Mo2NbO10V [P4mm, tetragonal], neutral Nb_i, 28-atom cell, chemical potentials of the pure elements; DFT-HSE06 (remark: doubtful: it includes the strain energy of another functional's geometry); defect formation energy: -0.96 eV
CdGe2Y2 [P4/mbm, tetragonal]; DFT-r2SCAN; lattice constant a: 7.307 Å; lattice constant c: 4.189 Å
Ge5Si(10-11) surface [P-62m, hexagonal], H-terminated 8.8 Å slab; DFT-r2SCAN; surface energy relative to the bulk and H2 molecules: 0.376 J/m²
SrCa2Ga2 [I4/mmm], Ta substituting for Sr, 1 in 5; DFT-HSE06; density of states within about 0.4 eV of the Fermi level: 0.569 states/eV per atom
Cl6PoRb2(1 0 1) surface [I4/m, tetragonal], 17.9 Å slab; DFT (LDA); ionization potential: 6.93 eV
rhombohedral LiNbO3 [R3c, rhombohedral], K_Nb, doped with 12.5% potassium; DFT-PBEsol; net spin moment of the cell: 4 μB; largest spin moment on one atom: 0.631 μB
CoFe2Sn3 [Cmmm, orthorhombic]; DFT-PBEsol; density of states within about 0.4 eV of the Fermi level: 0.888 states/eV per atom; spin polarisation near the Fermi level: -42.94 %; largest spin moment on one atom: 1.495 μB
HfNbTe6Ti [Cm, monoclinic]; HSE06+D3(BJ); calculated band gap: 0.00 eV
MnPt2Se6, neutral V_Se (next to 1 Mn and 2 Pt) in a sheet, 27-atom cell, chemical potentials of the pure elements; DFT-HSE06 (remark: doubtful: it includes the strain energy of another functional's geometry); defect formation energy: 1.44 eV
Co2Ga8Mn(1 1 0) surface [Cmmm, orthorhombic], 12.8 Å slab; DFT-r2SCAN; density of states within about 0.2 eV of the Fermi level: 0.433 states/eV per atom; spin polarisation near the Fermi level: -17.34 %; largest spin moment on one atom: 2.795 μB
ordered W0.4Mo0.6S2 [Cm, monoclinic]; SevenNet-0+D3(BJ) (machine-learned potential); shear modulus (Hill average): 31.02 GPa; Young's modulus (Hill average): 81.09 GPa; Poisson's ratio (Hill average): 0.307
As3Be2PSi2 [Pm, monoclinic]; DFT-HSE06 (remark: doubtful); mean electron mass: 0.31 electron masses
IrLa4Ru(1 0 0) surface [Cmmm, orthorhombic], 9.4 Å slab; HISS+SOC (remark: doubtful: it includes the strain energy of another functional's geometry); surface energy: 0.68 J/m²
Ta5W(0 1 0) surface [Cmmm, orthorhombic], 13.9 Å slab; DFT-PBEsol; density of states within about 0.2 eV of the Fermi level: 1.205 states/eV per atom
CdMgTe4Zn2(11-20) surface [P3m1, trigonal], 6.6 Å slab; DFT-PBEsol; surface energy: 0.28 J/m²
AsIrOY [P4/nmm, tetragonal], neutral N_i, 32 atoms/cell; DFT-PBEsol; density of states within about 0.4 eV of the Fermi level: 0.221 states/eV per atom
Au2RhSc [I-4m2, tetragonal]; PET-OMat-S (machine-learned potential); elastic constant C44: 65.16 GPa; Poisson's ratio (Hill average): 0.337; longitudinal speed of sound in a polycrystal: 4.024 km/s; transverse speed of sound in a polycrystal: 1.993 km/s; elastic Debye temperature: 258.7 K
K2Na2PdPtAs4 [C2/m]; WC (remark: doubtful: it includes the strain energy of another functional's geometry); energy of formation: -0.47 eV per atom
O6SrV2 [C2/m, monoclinic]; DFT (LDA); calculated band gap: 2.21 eV
In2LaPd8(0 1 0) surface [P-1, triclinic], 12.3 Å slab; DFT-HSE06 (remark: doubtful: it includes the strain energy of another functional's geometry); surface energy: 1.21 J/m²
RuTi3(0 1 0) surface [Immm, orthorhombic], 13.3 Å slab; DFT-PBEsol; density of states within about 0.2 eV of the Fermi level: 1.277 states/eV per atom
Au3Ca2SnZn4 [C222, orthorhombic], Pd_Au (8-fold site), sublattice concentration 1/9; DFT-PBEsol; density of states within about 0.4 eV of the Fermi level: 0.407 states/eV per atom
AlMg3Pt2Y3 [P31m, trigonal], neutral V_Pt, 54 atoms/cell; DFT-PBEsol; density of states within about 0.4 eV of the Fermi level: 0.687 states/eV per atom
GaN, Co_Ga, sublattice concentration 1/18; DFT (LDA); net spin moment of the cell: 4 μB; largest spin moment on one atom: 2.581 μB